CdHg2SeTe2 (space group Cmc21) | Stillinger-Weber (force field) | lowest ω_opt(Γ) (< 0 if imaginary): 44.59 1/cm
Y₂Rh₂Au (space group No. 127) | DFT (PBEsol) | lowest ω_opt(Γ) (< 0 if imaginary): 48.15 1/cm
Pb₆S₂SeTe₃ (space group No. 12) | PET-MAD-S 1.6 (machine-learned potential) | lowest ω_opt(Γ) (< 0 if imaginary): 19.85 1/cm
Y₂Mo₂Ge₂C (space group No. 12) | MACE-MPA-0 (machine-learned potential) | lowest ω_opt(Γ) (< 0 if imaginary): 90.84 1/cm
HfCoNiIn (space group No. 216) | DFT (r2SCAN) (remark: doubtful) | lowest ω_opt(Γ) (< 0 if imaginary): 164.2 1/cm
SrAu₂ZnSn (space group No. 119) | DFT (PBEsol) | lowest ω_opt(Γ) (< 0 if imaginary): 45.41 1/cm
Ag₈Sn₃ (space group No. 12) | DFT (PBEsol) | lowest ω_opt(Γ) (< 0 if imaginary): 44.87 1/cm
Y₃IrO (space group No. 63) | SevenNet-l3i5 (machine-learned potential) | lowest ω_opt(Γ) (< 0 if imaginary): 49.48 1/cm